Calculated properties

Q: What does DFT-r2SCAN give for SrAlP (P4/nmm, No. 129) (fixed SrSnP cell)?
A: The average nearest-neighbor distance is 2.538 Å and the avg. 1NN shell distance (Al site) is 2.257 Å.

Q: What does PBE+D3(BJ) give for 1T-SnSe2 (P-3m1) (+2% biaxial strain in the (0001) plane, other dimensions held)?
A: The average nearest-neighbor distance is 2.751 Å, the smallest first-neighbour distance of tin is 2.751 Å and the maximum distance from Sn to its first-shell neighbors is 2.751 Å.

Task: estimate the DFT-PBEsol result for Sr2GaVO6 (Fm-3m, No. 225) (fixed Sr2InVO6 cell).
Answer: average nearest-neighbor distance 2.113 Å and average distance from the Ga site to its 6 nearest neighbors 2.052 Å

Q: What does DFT-PBEsol give for Al4As3Sb (Amm2, No. 38) (remark: doubtful)?
A: The average nearest-neighbor distance is 2.487 Å, the lattice parameter b is 8.214 Å and the lattice parameter c is 11.60 Å.

Q: What does DFT-PBEsol give for SrHfRu4Si4 (C2/m, No. 12) (under biaxial strain of +1.6% in the (010) plane, other dimensions fixed)?
A: The average nearest-neighbor distance is 2.492 Å, the smallest first-neighbour distance of hafnium is 3.106 Å and the maximum distance from Hf to its first-shell neighbors is 3.527 Å.

Task: estimate the DFT-PBE result for dihafnium sulfide (P6_3/mmc, No. 194) (under biaxial strain of +1.5% in the (11-20) plane, other dimensions fixed).
Answer: average nearest-neighbor distance 2.656 Å, smallest first-neighbour distance of hafnium 2.656 Å and maximum distance from Hf to its first-shell neighbors 2.664 Å

Task: estimate the DFT-PBEsol result for SnGe3Si2N8 (Pm) (-1.5% uniaxial strain along [100], other dimensions held).
Answer: average nearest-neighbor distance 1.794 Å, smallest first-neighbour distance of silicon 1.703 Å and maximum distance from Si to its first-shell neighbors 1.802 Å

Task: estimate the DFT-PBE result for In2GaAs3 (C2221) (on the lattice of In2GaSb3).
Answer: average nearest-neighbor distance 2.760 Å and average distance from the As site to its 4 nearest neighbors 2.814 Å

Task: estimate the DFT-PBEsol result for cubic perovskite SrNbO3 (Pm-3m, No. 221) (uniaxially strained by -3% along [001], zero transverse strain).
Answer: average nearest-neighbor distance 2.143 Å, smallest first-neighbour distance of strontium 2.799 Å and maximum distance from Sr to its first-shell neighbors 2.841 Å

Q: What does DFT-PBEsol give for a sheet of TaSnS4?
A: The average nearest-neighbor distance is 2.478 Å, the thickness d from the bottommost to the topmost atom is 2.880 Å, the length of lattice vector a is 3.497 Å, the lattice parameter b is 6.437 Å and the average distance from the Ta site to its 6 nearest neighbors is 2.463 Å.

Task: estimate the PBE+D3(BJ) result for 3R-MoSSe (R3m) (+2% uniaxial strain along [11-20], other dimensions held).
Answer: average nearest-neighbor distance 2.443 Å, smallest first-neighbour distance of sulfur 2.402 Å and maximum distance from S to its first-shell neighbors 2.416 Å

Q: What does DFT-PBE give for Co3NiSi8 (I4/mmm, No. 139) (under biaxial strain of +2% in the (001) plane, other dimensions fixed)?
A: The average nearest-neighbor distance is 2.355 Å, the smallest first-neighbour distance of cobalt is 2.352 Å and the maximum distance from Co to its first-shell neighbors is 2.354 Å.

Q: What does DFT-PBEsol give for Ta6NbC7 (R-3m, No. 166) (under biaxial strain of +2% in the (0001) plane, other dimensions fixed)?
A: The average nearest-neighbor distance is 2.248 Å, the smallest first-neighbour distance of tantalum is 2.240 Å and the maximum distance from Ta to its first-shell neighbors is 2.255 Å.

Task: estimate the DFT-PBE result for Co2AlSi2 (P-3m1, No. 164) (+2.25% shear, axes [11-20] and [0001]).
Answer: average nearest-neighbor distance 2.290 Å, smallest first-neighbour distance of aluminum 2.387 Å and maximum distance from Al to its first-shell neighbors 2.393 Å

Q: What does DFT-PBEsol give for CuGaF4 (R-3m, No. 166) (fixed CuInF4 cell)?
A: The average nearest-neighbor distance is 2.089 Å and the average distance from the Ga site to its 8 nearest neighbors is 2.147 Å.

Task: estimate the DFT-PBE result for Heusler TiFe2Sn (Fm-3m, No. 225) (+1.12% shear, axes [001] and [110]).
Answer: average nearest-neighbor distance 2.598 Å, smallest first-neighbour distance of iron 2.596 Å and maximum distance from Fe to its first-shell neighbors 2.630 Å

Q: What does PBE+D3(BJ) give for CdGa2PbO6 (P-3m1) (on the lattice of CdGa2SnO6)?
A: The average nearest-neighbor distance is 1.999 Å and the average distance from the Pb site to its 6 nearest neighbors is 2.195 Å.

Q: What does DFT-PBEsol give for Mn2Cu2GeSb (Pmm2, No. 25) (under biaxial strain of +2% in the (100) plane, other dimensions fixed)?
A: The average nearest-neighbor distance is 2.553 Å, the smallest first-neighbour distance of copper is 2.534 Å and the maximum distance from Cu to its first-shell neighbors is 2.826 Å.

Q: What does DFT-PBE give for Ga2AlNSb2 (I-4m2, No. 119) (under biaxial strain of +2% in the (110) plane, other dimensions fixed)?
A: The average nearest-neighbor distance is 2.428 Å, the smallest first-neighbour distance of antimony is 2.647 Å and the maximum distance from Sb to its first-shell neighbors is 2.693 Å.

Q: What does DFT (LDA) give for an ultrathin sheet of Mo3S4Se2 (isotropic in-plane strain of -0.5%)?
A: The average nearest-neighbor distance is 2.400 Å, the thickness d from the bottommost to the topmost atom is 3.281 Å, the smallest first-neighbour distance of selenium is 2.494 Å and the maximum distance from Se to its first-shell neighbors is 2.498 Å.

Task: estimate the DFT-PBEsol result for Pb2SSe (P4/mmm, No. 123) (uniaxially strained by +2% along [001], zero transverse strain).
Answer: average nearest-neighbor distance 3.004 Å, smallest first-neighbour distance of sulfur 3.004 Å and maximum distance from S to its first-shell neighbors 3.062 Å

Task: estimate the DFT-PBE result for TaNbAsP (Imm2, No. 44) (under biaxial strain of +2% in the (001) plane, other dimensions fixed).
Answer: average nearest-neighbor distance 2.597 Å, smallest first-neighbour distance of arsenic 2.655 Å and maximum distance from As to its first-shell neighbors 2.655 Å

Task: estimate the rev-vdW-DF2 result for Ge5S4Se6 (P-3m1) (+3.6% biaxial strain in the (0001) plane, other dimensions held).
Answer: average nearest-neighbor distance 2.564 Å, smallest first-neighbour distance of sulfur 2.511 Å and maximum distance from S to its first-shell neighbors 2.522 Å

Task: estimate the DFT-PBE result for Cu2CoSnSe4 (C2) (+3% biaxial strain in the (001) plane, other dimensions held).
Answer: average nearest-neighbor distance 2.475 Å, smallest first-neighbour distance of tin 2.672 Å and maximum distance from Sn to its first-shell neighbors 2.689 Å

Task: estimate the DFT-PBEsol result for Fe7CoNi6 (P4/mmm, No. 123) (uniaxially strained by +2.4% along [001], zero transverse strain).
Answer: average nearest-neighbor distance 2.464 Å, smallest first-neighbour distance of cobalt 2.464 Å and maximum distance from Co to its first-shell neighbors 2.511 Å

Q: What does DFT-PBE give for Li6SiWSe8 (P-42m, No. 111) (fixed Li6SiWS8 cell)?
A: The average nearest-neighbor distance is 2.392 Å and the avg. 1NN shell distance (Se site) is 2.425 Å.

Task: estimate the DFT-PBEsol result for wurtzite BAs (P63mc).
Answer: average nearest-neighbor distance 2.063 Å, length of lattice vector a 3.361 Å, lattice parameter c 5.565 Å and average distance from the B site to its 4 nearest neighbors 2.068 Å

Task: estimate the DFT-r2SCAN result for Pb2ZrTaO6 (P4/mmm, No. 123) (fixed Ba2ZrTaO6 cell).
Answer: average nearest-neighbor distance 2.215 Å and average distance from the Pb site to its 12 nearest neighbors 2.936 Å

Task: estimate the DFT-r2SCAN result for Na2TaNbO6 (R3, No. 146) (under biaxial strain of +2% in the (0001) plane, other dimensions fixed).
Answer: average nearest-neighbor distance 2.030 Å, smallest first-neighbour distance of sodium 2.493 Å and maximum distance from Na to its first-shell neighbors 2.578 Å

Q: What does DFT-PBE give for K3AgCr2O8 (P-3m1) (+2.25% shear strain between [0001] and [1-100])?
A: The average nearest-neighbor distance is 1.942 Å, the smallest first-neighbour distance of silver is 2.397 Å and the maximum distance from Ag to its first-shell neighbors is 2.457 Å.

Q: What does DFT-PBEsol give for VWO5 (I4mm, No. 107) (fixed HfWO5 cell)?
A: The average nearest-neighbor distance is 1.906 Å and the average distance from the V site to its 5 nearest neighbors is 1.939 Å.

Task: estimate the DFT (LDA) result for TiHf2NbO8 (Cmm2, No. 35) (+1.5% shear, axes [001] and [100]).
Answer: average nearest-neighbor distance 1.993 Å, smallest first-neighbour distance of niobium 1.970 Å and maximum distance from Nb to its first-shell neighbors 2.026 Å